{"compound": "F-43m GaAs(110) on F-43m BeTe(110)", "method": "r2SCAN+rVV10 with HSE06 band edges", "valence band step from BeTe to GaAs [eV]": 0.34}